Formula & Space group & Theory & Elastic shear modulus [GPa] & E-modulus [GPa] \\
\hline
orthorhombic LuF₃ & Pnma, orthorhombic & r²SCAN & 44 & 112 \\
orthorhombic CsRb₂CaH₅ & Immm, orthorhombic & r2SCAN+rVV10 & 11 & 27 \\